{"formula": "Sn_3 cluster on 1L-WSe₂", "case": "most stable configuration found, no reaction with the surface", "xc": "DFT (PBEsol)", "remark": "the same calculation in r2SCAN+rVV10 missed its lab check", "Eb = [n E_adatom/slab − E_cluster/slab − (n − 1) E_slab]/n [eV]": 1.35, "single-atom removal energy, referenced to an isolated adatom on the surface [eV]": 2.07}
{"formula": "Bi_2 adsorbed on the (2×2) O(hcp)/Ru(0001) surface at 0.25 ML O coverage", "case": "most stable configuration found, no reaction with the surface", "xc": "DFT (PBEsol)", "remark": "the same calculation in r2SCAN+rVV10 missed its lab check", "Eb = [n E_adatom/slab − E_cluster/slab − (n − 1) E_slab]/n [eV]": -0.10, "single-atom removal energy, referenced to an isolated adatom on the surface [eV]": -0.20, "binding energy per atom relative to free atoms (positive = bound) [eV]": 3.96}
{"formula": "4-atom titanium cluster on the (110) surface of tungsten", "case": "most stable configuration found, no reaction with the surface", "xc": "r2SCAN+rVV10", "remark": "this method missed its lab check", "Eb = [n E_adatom/slab − E_cluster/slab − (n − 1) E_slab]/n [eV]": 0.16, "single-atom removal energy, referenced to an isolated adatom on the surface [eV]": 0.31, "energy per atom relative to the bulk metal [eV]": -0.43, "binding energy per atom relative to free atoms (positive = bound) [eV]": 5.30, "binding energy relative to separate adsorbed clusters of 2 and 2 atoms (positive if bound) [eV]": 0.58}
{"formula": "a 6-atom Ta cluster on bare Si(100), with buckled dimers (p(2×2))", "case": "lowest form found, unreacted with the surface", "xc": "r2SCAN+rVV10", "remark": "this method missed its lab check; may include a change of the surface itself; an atom lies within the surface; a larger cell may hold a lower, longer shape; rests on an intact structure that is metastable against reacting with the surface; the flat form isn't level", "Eb = [n E_adatom/slab − E_cluster/slab − (n − 1) E_slab]/n [eV]": 0.42, "single-atom removal energy, referenced to an isolated adatom on the surface [eV]": 1.03}
{"formula": "Au_4/α-cristobalite SiO₂(101), F coverage 4.9 per nm²", "case": "most stable configuration found, no reaction with the surface", "xc": "HSE06+D3(BJ)//r2SCAN+rVV10", "remark": "the same calculation in r2SCAN+rVV10 missed its lab check", "Eb = [n E_adatom/slab − E_cluster/slab − (n − 1) E_slab]/n [eV]": 1.40, "binding energy per atom relative to free atoms (positive = bound) [eV]": 1.65, "binding energy relative to separate adsorbed clusters of 2 and 2 atoms (positive if bound) [eV]": 1.19}
{"formula": "6-atom iridium cluster on the (111) surface of platinum", "case": "most stable configuration found, no reaction with the surface", "xc": "DFT (PBEsol)", "remark": "the same calculation in r2SCAN+rVV10 missed its lab check", "Eb = [n E_adatom/slab − E_cluster/slab − (n − 1) E_slab]/n [eV]": 1.35, "single-atom removal energy, referenced to an isolated adatom on the surface [eV]": 2.10, "energy per atom relative to the bulk metal [eV]": 1.45, "binding energy per atom relative to free atoms (positive = bound) [eV]": 6.93, "binding energy relative to separate adsorbed clusters of 4 and 2 atoms (positive if bound) [eV]": 2.61, "binding energy relative to separate adsorbed clusters of 3 and 3 atoms (positive if bound) [eV]": 2.67}
{"formula": "a 3-atom Rh cluster on TiN(111), with a full layer of O in the places of the next N", "case": "lowest form found, unreacted with the surface", "xc": "RPBE", "remark": "the same calculation in r2SCAN+rVV10 missed its lab check; rests on an intact structure that is metastable against reacting with the surface; an idealized termination", "Eb = [n E_adatom/slab − E_cluster/slab − (n − 1) E_slab]/n [eV]": 0.68, "single-atom removal energy, referenced to an isolated adatom on the surface [eV]": 1.55, "energy per atom relative to the bulk metal [eV]": 2.71, "binding energy per atom relative to free atoms (positive = bound) [eV]": 2.28}
{"formula": "a 3-atom Au cluster on hydroxylated α-Al2O3(0001), with 15.3 bridging OH per nm²", "case": "lowest form found, unreacted with the surface", "xc": "r2SCAN+rVV10", "remark": "this method missed its lab check", "Eb = [n E_adatom/slab − E_cluster/slab − (n − 1) E_slab]/n [eV]": 0.98, "single-atom removal energy, referenced to an isolated adatom on the surface [eV]": 0.80, "energy per atom relative to the bulk metal [eV]": 1.82, "binding energy per atom relative to free atoms (positive = bound) [eV]": 2.00}
{"formula": "a 5-atom Ni cluster on bare β-Mo2N(001)", "case": "lowest form found, unreacted with the surface", "xc": "RPBE", "remark": "the same calculation in r2SCAN+rVV10 missed its lab check; the flat form isn't level", "Eb = [n E_adatom/slab − E_cluster/slab − (n − 1) E_slab]/n [eV]": 0.11, "single-atom removal energy, referenced to an isolated adatom on the surface [eV]": 0.02, "energy per atom relative to the bulk metal [eV]": 0.50, "binding energy per atom relative to free atoms (positive = bound) [eV]": 3.64}
{"formula": "Cu_4 cluster on the clean MgO(100) surface", "case": "most stable configuration found, no reaction with the surface", "xc": "HSE06+D3(BJ)//r2SCAN+rVV10", "remark": "the same calculation in r2SCAN+rVV10 missed its lab check", "Eb = [n E_adatom/slab − E_cluster/slab − (n − 1) E_slab]/n [eV]": 0.95, "binding energy per atom relative to free atoms (positive = bound) [eV]": 2.05, "binding energy relative to separate adsorbed clusters of 2 and 2 atoms (positive if bound) [eV]": 1.04}
{"formula": "Pt_4 cluster on the clean distorted cubic TaN(100) surface", "case": "most stable configuration found, no reaction with the surface", "xc": "DFT (PBEsol)", "remark": "the same calculation in r2SCAN+rVV10 missed its lab check; rests on an intact structure that is metastable against reacting with the surface; a soft, vacancy-free slab, unlike the real crystal", "Eb = [n E_adatom/slab − E_cluster/slab − (n − 1) E_slab]/n [eV]": 0.60, "single-atom removal energy, referenced to an isolated adatom on the surface [eV]": 0.76, "energy per atom relative to the bulk metal [eV]": 0.66, "binding energy relative to separate adsorbed clusters of 2 and 2 atoms (positive if bound) [eV]": 1.19}
{"formula": "4-atom Al cluster on a free-standing MoS₂ monolayer with 1/16 of the top-layer S atoms removed", "case": "most stable configuration found, no reaction with the surface", "xc": "DFT (PBEsol)", "remark": "the same calculation in r2SCAN+rVV10 missed its lab check; each separated part has a vacancy of its own", "Eb = [n E_adatom/slab − E_cluster/slab − (n − 1) E_slab]/n [eV]": 0.17, "single-atom removal energy, referenced to an isolated adatom on the surface [eV]": 0.15, "binding energy relative to separate adsorbed clusters of 2 and 2 atoms (positive if bound) [eV]": -0.53}
{"formula": "a 2-atom Rh cluster on bare RuAl(110)", "case": "lowest form found, unreacted with the surface", "xc": "DFT (PBEsol)", "remark": "the same calculation in r2SCAN+rVV10 missed its lab check", "Eb = [n E_adatom/slab − E_cluster/slab − (n − 1) E_slab]/n [eV]": 0.17, "single-atom removal energy, referenced to an isolated adatom on the surface [eV]": 0.34, "energy per atom relative to the bulk metal [eV]": 0.79, "binding energy per atom relative to free atoms (positive = bound) [eV]": 5.89}
{"formula": "3-atom platinum cluster on the (100) surface of copper", "case": "most stable configuration found, no reaction with the surface", "xc": "r2SCAN+rVV10", "remark": "this method missed its lab check", "Eb = [n E_adatom/slab − E_cluster/slab − (n − 1) E_slab]/n [eV]": 0.32, "single-atom removal energy, referenced to an isolated adatom on the surface [eV]": 0.73, "energy per atom relative to the bulk metal [eV]": 0.38, "binding energy per atom relative to free atoms (positive = bound) [eV]": 5.73}
{"formula": "4-atom aluminum cluster on the (0001) surface of titanium", "case": "most stable configuration found, no reaction with the surface", "xc": "RPBE", "remark": "the same calculation in r2SCAN+rVV10 missed its lab check; a larger cell may hold a lower, longer shape; the slab's magnetism may be an artefact", "Eb = [n E_adatom/slab − E_cluster/slab − (n − 1) E_slab]/n [eV]": 0.21, "single-atom removal energy, referenced to an isolated adatom on the surface [eV]": 0.31, "energy per atom relative to the bulk metal [eV]": -0.31, "binding energy per atom relative to free atoms (positive = bound) [eV]": 3.47, "binding energy relative to separate adsorbed clusters of 2 and 2 atoms (positive if bound) [eV]": 0.51}
{"formula": "nickel cluster (n = 3) on a graphene support", "case": "most stable configuration found, no reaction with the surface", "xc": "rev-vdW-DF2", "remark": "the same calculation in r2SCAN+rVV10 missed its lab check", "Eb = [n E_adatom/slab − E_cluster/slab − (n − 1) E_slab]/n [eV]": 0.89, "single-atom removal energy, referenced to an isolated adatom on the surface [eV]": 1.79, "energy per atom relative to the bulk metal [eV]": 2.43}
{"formula": "Au_5 cluster on the clean ZrN(100) surface", "case": "most stable configuration found, no reaction with the surface", "xc": "RPBE", "remark": "the same calculation in r2SCAN+rVV10 missed its lab check; a larger cell may hold a lower, longer shape", "Eb = [n E_adatom/slab − E_cluster/slab − (n − 1) E_slab]/n [eV]": -0.07, "energy per atom relative to the bulk metal [eV]": -0.11, "binding energy per atom relative to free atoms (positive = bound) [eV]": 2.57, "binding energy relative to separate adsorbed clusters of 3 and 2 atoms (positive if bound) [eV]": 0.07}
{"formula": "a 4-atom Mo cluster on bare tetragonal W2N(001), of the β-Mo2N type", "case": "lowest form found, unreacted with the surface", "xc": "DFT (PBEsol)", "remark": "the same calculation in r2SCAN+rVV10 missed its lab check; rests on an intact structure that is metastable against reacting with the surface; the surface is metastable, as it has a lower form", "Eb = [n E_adatom/slab − E_cluster/slab − (n − 1) E_slab]/n [eV]": 0.71, "single-atom removal energy, referenced to an isolated adatom on the surface [eV]": 1.28, "energy per atom relative to the bulk metal [eV]": 1.16, "binding energy per atom relative to free atoms (positive = bound) [eV]": 5.96, "binding energy relative to separate adsorbed clusters of 2 and 2 atoms (positive if bound) [eV]": 2.05}
{"formula": "a 5-atom Cu cluster on hydroxylated monoclinic HfO2(-111), with 2.3 terminal OH and 2.3 bridging OH per nm²", "case": "lowest form found, unreacted with the surface", "xc": "r2SCAN+rVV10", "remark": "this method missed its lab check; the flat form isn't level", "Eb = [n E_adatom/slab − E_cluster/slab − (n − 1) E_slab]/n [eV]": 1.27, "single-atom removal energy, referenced to an isolated adatom on the surface [eV]": 0.98, "energy per atom relative to the bulk metal [eV]": 1.45, "binding energy per atom relative to free atoms (positive = bound) [eV]": 2.69, "binding energy relative to separate adsorbed clusters of 3 and 2 atoms (positive if bound) [eV]": 0.97}
{"formula": "Mn_2 cluster on 1L-WS₂", "case": "most stable configuration found, no reaction with the surface", "xc": "r2SCAN+rVV10", "remark": "this method missed its lab check; rests on an intact structure that is metastable against reacting with the surface; its magnetic state differs between methods", "Eb = [n E_adatom/slab − E_cluster/slab − (n − 1) E_slab]/n [eV]": 0.42, "single-atom removal energy, referenced to an isolated adatom on the surface [eV]": 0.83, "binding energy per atom relative to free atoms (positive = bound) [eV]": 1.06}